Calculated properties

r2SCAN on r2SCAN+rVV10 geometries predicts that a surface O atom (bonded to 5 Al; 2.2 Å below the adsorbate-free surface's top heavy atom; one of 3 alike) beside reacted SiH3Cl (split into SiH3 (on O) and Cl (on Al)) on bare α-Al2O3(0001) (coverage 0.73 per nm²) (remark: other products may be lower) has a ground-state q_Bader(O) of -1.70 e, an atoms-in-molecules (AIM) charge on O with the core vacancy present and its charge counted of -0.99 e and a difference between the highest and lowest initial-state O 1s shifts of like atoms of 0.25 eV.

LC-ωPBE-D3(BJ)/SMD//B3LYP-D4 predicts that the aqueous cleavage of the Ge-Si bond of Ge(OH)3-SiH3 (a cluster model of SiGe) by water (3 further explicit waters, in pure water, associative path) (remark: this method missed its lab check; ωB97M-V's barriers for Ge and SiGe are far above those from measured etch rates) has an effective activation Gibbs energy at 25 °C (maximum rise above the lowest preceding minimum, reactants included) of 181.9 kJ mol⁻¹ and a log10 of the Eyring rate constant per bond (s⁻¹) in pure water at 25 °C of -19.1.

r2SCAN+rVV10 predicts that the ligand transfer F* + AlCl(CH3)2 → Cl* + AlF(CH3)2, which hands Cl to a top Hf atom (originally bonded to 5 F and 3 O; already with 2 Cl in place of as many F; already 2.8 Å from its original site) on F-terminated m-HfO2(-111) (18.3 F nm⁻²) (periodic surface cell, 1.31 nm² in area) (remark: not checked against measurements; the starting surface has a lower form; the surface is metastable, as it has a lower form) has an adsorption energy of the unreacted molecule (negative = exothermic) of -1.34 eV, an energy change of reaction, separated reactants to products after desorption of -0.04 eV, an energy of reaction from the isolated reactants to the adsorbed products, without desorption of -1.73 eV and a product desorption energy of 1.69 eV.

LAK on r2SCAN geometries predicts that an O atom (bonded to 1 In, 1 Ga and 1 Zn at 1.81 to 2.08 Å) in amorphous In-Ga-Zn oxide (In:Ga:Zn = 2:1:2) (defect-free, quenched sample 2) (remark: such values missed their lab check; a learned potential made the glass) has a C_Q(¹⁷O) of 3.73 MHz.